Calculated properties

Si$_{2}$H$_{6}$ on iPr-amd-precovered Co/Si-terminated CoSi(100) (1.3 iPr-amd/nm²), 1.56 nm² cell, iPr-amd: N,N'-diisopropylacetamidinate by rev-vdW-DF2 (remark: it may split as it lands) -> shortest bond from adsorbate Si to surface Co 2.29 Å, shortest bond from adsorbate H to surface Co 1.52 Å, longest Si-H bond length within the adsorbate 1.82 Å, Si-Si bond length within the adsorbate 2.41 Å
SiH$_{3}$SiH$_{2}$SiH$_{2}$ on Si-terminated CoSi$_{2}$(111) with 1.3 iPr-amd nm⁻² preadsorbed, 1.49 nm² cell, iPr-amd: N,N'-diisopropylacetamidinate by rev-vdW-DF2 -> shortest bond from adsorbate Si to surface Co 2.32 Å, shortest bond from adsorbate Si to surface Si 2.82 Å, longest Si-H bond length within the adsorbate 1.52 Å, longest Si-Si bond length within the adsorbate 2.38 Å